First-principles data

Task: estimate the rev-vdW-DF2 result for the reaction Si2H6* → 2 SiH3* on Si/Ti-terminated C54-TiSi2(131) (axes a < b < c) (remark: this method missed its lab check).
Answer: forward activation barrier from the adsorbed reactant 0.67 eV and ETS − E(gas-phase reactant) -1.04 eV

Q: What does scalar-relativistic r²SCAN give for a two-atom system of uncharged Ga and Cd in free space (most stable electronic state found within the spin-unrestricted approach)?
A: The total spin squared ⟨S²⟩ at an interatomic distance of 2.2 Å is 0.76, the total spin squared ⟨S²⟩ at an interatomic distance of 2.4 Å is 0.76 and the total spin squared ⟨S²⟩ at an interatomic distance of 2.6 Å is 0.76.

Task: estimate the RPBE//rev-vdW-DF2 result for Si₂H₆ adsorbed on the Si-terminated CoSi₂(111) surface precovered with 16.1 Si atoms/nm² (1.12 nm² surface supercell) (remark: the same calculation in rev-vdW-DF2 missed its lab check on clean surfaces).
Answer: adsorption energy E_ads (negative = bound) 0.24 eV and E_ads − E_ads(clean surface), positive if weaker 0.05 eV

Task: estimate the r²SCAN result for ruthenium (Ru) [P6₃/mmc] ([2-1-10] tensile deformation with full transverse and shear relaxation).
Answer: energy relative to the unstrained structure at 1% tensile strain 2.0 meV/atom, energy relative to the unstrained structure at 2.5% tensile strain 12.2 meV/atom, energy relative to the unstrained structure at 5% tensile strain 45.4 meV/atom, energy relative to the unstrained structure at 7.5% tensile strain 93.6 meV/atom, energy relative to the unstrained structure at 10% tensile strain 151.1 meV/atom and energy relative to the unstrained structure at 12.5% tensile strain 212.2 meV/atom